Calculated properties

When an O atom (bonded to 1 In and 2 Ga at 1.81 to 2.26 Å) in low-density a-InGaZnO4 (ρ = 4.75 g/cm³) (defect-free, quenched sample 1) is calculated with HSE06 on r²SCAN geometries (remark: such values missed their lab check; a learned potential made the glass), the ¹⁷O quadrupolar coupling constant C_Q is 5.50 MHz.

We ran r²SCAN+rVV10 on r²SCAN geometries on the recoil ejection of F from the surface of rearranged form of amorphous SiO2 with F (kick along the outward normal to the F atom, which has 1 F-Si bond to the surface and is outermost, 1.45 nm² cell at 0 K) (remark: not checked against measurements; a learned potential made the glass) and found that its unrelaxed binding energy of F (cost of removal as a neutral atom, all atoms fixed) is 7.12 eV.

When a pair of neutral Be and Ar atoms in vacuum (lowest electronic state found) is calculated with scalar-relativistic r²SCAN, the E(next) − E(lowest) for the electron configurations found at R = 0.07 Å is 0.02 eV, the E(next) − E(lowest) for the electron configurations found at R = 0.1 Å is 0.67 eV, the E(next) − E(lowest) for the electron configurations found at R = 0.125 Å is 0.59 eV, the E(next) − E(lowest) for the electron configurations found at R = 0.2 Å is 0.73 eV, the E(next) − E(lowest) for the electron configurations found at R = 0.25 Å is 0.05 eV and the E(next) − E(lowest) for the electron configurations found at R = 0.3 Å is 0.56 eV.

We ran scalar-relativistic r²SCAN on a pair of neutral K and V atoms in vacuum (lowest electronic state found) and found that its HOMO eigenvalue at an interatomic distance of 0.5 Å is -6.29 eV, its HOMO eigenvalue at an interatomic distance of 0.6 Å is -7.01 eV, its HOMO eigenvalue at an interatomic distance of 0.7 Å is -6.21 eV, its HOMO eigenvalue at an interatomic distance of 0.8 Å is -4.76 eV, its HOMO eigenvalue at an interatomic distance of 0.9 Å is -4.28 eV and its HOMO eigenvalue at an interatomic distance of 1 Å is -3.92 eV.